crystal & system & method & remark & result \\
\hline
dipolar dissociation (DD) of an isolated TeO$_{2}$(OH)$_{2}$ molecule by electron impact to give OH⁻ and isomerized TeO$_{2}$(OH)⁺ & - & ωB97M-V//ωB97X-D3(BJ) & not checked against measurements & 0 K thermochemical threshold energy 10.26 eV \\
O$_{2}$ on Cp-precovered Ru(0001) (1.9 Cp/nm²) & 1.59 nm² cell & r2SCAN+rVV10//rev-vdW-DF2 & the same calculation in rev-vdW-DF2 missed its lab check on clean surfaces; an adsorbed state may be short-lived & ΔE$_{ads}$ (negative for stable adsorption) -2.36 eV \\
single aluminum atom substituted into the rhodium lattice 5.2 Å beneath the (110) face & - & RPBE on rescaled rev-vdW-DF2 geometries & the same calculation in rev-vdW-DF2 missed its lab check on pure metals; run without spin, though it may be magnetic & substitution energy of Al for Rh relative to bulk Al and bulk Rh -1.90 eV \\
an isolated pair of neutral Nb and Te atoms & lowest electronic state found, head-on collision, by centre-of-mass energy & scalar-relativistic Hartree-Fock & not checked against measurements & r$_{min}$ at 1000 eV 0.707 Å; r$_{min}$ at 3000 eV 0.504 Å \\